Calculations on a free-standing 2D crystal of W2MoS5Se (Cm) (2 layers) with HSE06@PBE yield a calculated band gap of 1.82 eV.
Calculations on a sheet of In2Ga2SeSTe2 with HSE06@PBE yield a calculated band gap of 2.17 eV.
With HSE06, we obtain for the (010) surface of Ge2Sc2SeTe4 (Cm) (11.5 Å film) a calculated band gap of 1.78 eV.
Calculations on ordered CdSe0.5S0.5 (P-4m2) with HSE06@PBE yield a calculated band gap of 1.62 eV.